DFT results

According to r²SCAN+rVV10, a surface Si atom (bonded to 2 Si and Ge, and to O of the adsorbate; 0.7 Å below the adsorbate-free surface's top heavy atom) beside intact adsorbed EtOH on adsorbate-free (100) surface of Si₀.₅Ge₀.₅ with p(2×2)-ordered tilted dimers (0.82 nm⁻² coverage) (remark: one random arrangement of the alloy) has a bond length d(Si-Si) of 2.36 angstrom, a Si–Ge bond length of 2.49 angstrom and a r(Si_surf–O_ads) of 1.90 angstrom.